DFT results

formula  space group  theory  remark  highest-frequency Γ mode without LO–TO splitting [cm-1]
Ca2 In3 Pd2  C2/m, No. 12  DFT-PBEsol  without LO-TO splitting  187
MoPtNi2  I4/mmm  DFT-PBEsol  without LO-TO splitting  244
CoNiCu  P4/nmm  DFT-PBEsol  without LO-TO splitting  276
Ti4 W1  P21/m, No. 11  PET-MAD-S 1.6 (machine-learned potential)  without LO-TO splitting  271
F1 O3 Sc1 Sr2  P4/nmm, No. 129  DFT-PBEsol  without LO-TO splitting  633
Rb2 S4 Sc1 Y1  P-3m1, No. 164  PET-OMat-S (machine-learned potential)  without LO-TO splitting  328
Ni2 Si4 Zr3  C2/m, No. 12  SevenNet-l3i5 (machine-learned potential)  without LO-TO splitting  408
Cu3 Pd4 Sn2  C2/m, No. 12  SevenNet-l3i5 (machine-learned potential)  without LO-TO splitting  183
Ag3 Ge1 Mg4  R-3m, No. 166  DFT-PBEsol  without LO-TO splitting  241
N3 Y1 Zr2  P-3m1, No. 164  PET-MAD-S 1.6 (machine-learned potential)  without LO-TO splitting  495
Al2 Au1 Zr2  P4/mbm, No. 127  EAM (force field)  without LO-TO splitting  314
Al2 Pt8 Rh1  C2/m, No. 12  DFT-PBEsol  without LO-TO splitting  312
H1 In1 K1  R-3m, No. 166  PET-MAD-S 1.6 (machine-learned potential)  without LO-TO splitting  1275
Ag2 Al1 Co3  C2/m, No. 12  SevenNet-0 (machine-learned potential)  without LO-TO splitting  281
Au2 La3 Mg3 Pd1  P-62m, No. 189  MACE-MPA-0 (machine-learned potential)  without LO-TO splitting  224
Ir2 La1 Sc1 Ti1  I-4m2, No. 119  DFT-PBEsol  without LO-TO splitting  297
HfRhAl  Pnma  DFT-PBEsol  without LO-TO splitting  339
Co2 La6 N1  C2/m, No. 12  SevenNet-0 (machine-learned potential)  doubtful: it relaxed to a cell whose proportions differ from the given one's by over 8%; without LO-TO splitting  260
Co2 Nb1 Sb2 Sc1  Pmn21, No. 31  PET-OMat-S (machine-learned potential)  without LO-TO splitting  282
Na2 S3 Se1 Ta2  P3m1, No. 156  DFT-PBEsol  without LO-TO splitting  384
Ag5Se4  I4/m  DFT-PBEsol  without LO-TO splitting  236
C3 Hf2 Ta2  C2/m, No. 12  PET-OMAD-S (machine-learned potential)  without LO-TO splitting  683
TaNb3Ti2C6  C2/m  MACE-MPA-0 (machine-learned potential)  without LO-TO splitting  700
ordered Hf0.2Ti0.8N  I4/mmm, No. 139  MACE-MPA-0 (machine-learned potential)  without LO-TO splitting  564
L12 Pd3Cu  -  PET-OMAD-S (machine-learned potential)  without LO-TO splitting  238
Fe4 Ni1 Pt1  Pmmm, No. 47  PET-OMat-S (machine-learned potential)  doubtful: it relaxed to a cell whose proportions differ from the given one's by over 8%; without LO-TO splitting  260
Sb1 Sc1 Y1  P4/nmm, No. 129  MACE-MPA-0 (machine-learned potential)  without LO-TO splitting  218
Co3 Fe2 Pd3  P3m1, No. 156  DFT-PBEsol  without LO-TO splitting  276
Ag2 Al4 Ga1  R-3m, No. 166  DFT-PBEsol  without LO-TO splitting  327
Al3 Co1 Ru2  P4/mmm, No. 123  SevenNet-l3i5 (machine-learned potential)  without LO-TO splitting  341
Cu2 Ta1 Zn3  P4/mmm, No. 123  PET-MAD-S 1.6 (machine-learned potential)  without LO-TO splitting  221
Cd2 Hg1 Se2 Te1  P3m1, No. 156  DFT-PBEsol  without LO-TO splitting  178